Computed values

r2SCAN run on TaPd6Bi (space group P4/mmm), neutral tantalum monovacancy, relative to the pure elements, supercell of 32 atoms finished: formation energy = 1.58 eV